When Ta2Cu2C (R-3m) is calculated with LDA (remark: doubtful: it includes the strain energy of another functional's geometry), the ΔH_f is -0.12 eV atom⁻¹.
When Sc2B3N5 (I-4m2) is calculated with MACE-MPA-0 (machine-learned potential) (remark: without LO-TO splitting), the ω_max(Γ) is 1025 1/cm.
We ran CHGNet 0.3.0 (machine-learned potential) on Co2Ni9As (P4/mmm) (-0.8% biaxial strain in the (001) plane) and found that its V/N is 11.0 A^3/atom.
We ran PBEsol on La4AgZn2Al (C2) and found that its calculated VBM–CBM gap is 0.00 eV.